[DFT-LDA] InSiO3 (P-31m, #162), -3% [1-100] uniaxial strain, lateral dimensions fixed: computed direct band gap = 2.215 eV
[r2SCAN+D3(BJ)] VSn2Pt2Se10 (P-3m1, #164): density of states within about 0.4 eV of the Fermi energy = 0.273 states/eV per atom, spin polarization around the Fermi energy = 58.29 %, largest single-site spin moment (m_max) = 1.712 μB
[r2SCAN+rVV10] Hf4Pd4BiSb3 (Fmm2) (remark: doubtful: it includes the strain energy of another functional's geometry): E_form = -0.48 eV/atom
[DFT (r2SCAN)] ordered Hf0.5Zr0.5IrCoCd (P-4m2, #115) (remark: without LO-TO splitting): highest phonon wavenumber at q = 0 (without LO–TO splitting) = 221 cm^-1
[LDA (VWN)+SOC] ZrSnSe4, two-dimensional crystal, -1% in-plane biaxial strain: computed band-gap energy = 0.00 eV
[DFT (r2SCAN)] ordered Zr0.5Ti0.5NiSi (R3m, #160): E_form = -0.83 eV/atom
[hybrid DFT (HSE06)] CaTlO6I (P312, #149): elastic constant C33 = 98.68 GPa, elastic constant C44 = 33.90 GPa, VRH Poisson's ratio = 0.308, polycrystalline longitudinal sound velocity = 4.880 km s⁻¹, transverse sound velocity vt of the polycrystalline aggregate = 2.569 km s⁻¹, Debye temperature (elastic) = 353.9 K
[DFT-LDA] AgPSe (Pnma, #62), +1.6% (001) biaxial strain: computed band-gap energy = 0.00 eV